DFT results

Ca5Al4 (C2/m), Cd_Al center (next to 1 Al), 1 in every 16 substituted by SG4 (remark: doubtful: it includes the strain energy of another functional's geometry) -> substitution energy -0.18 eV
NaLi2InF6 (R3), neutral Li_Na center, 40-atom supercell by DFT (LDA) -> calculated largest eigenvalue gap in the neighborhood of the Fermi level 5.167 eV, calculated highest occupied to lowest unoccupied eigenvalue gap 5.167 eV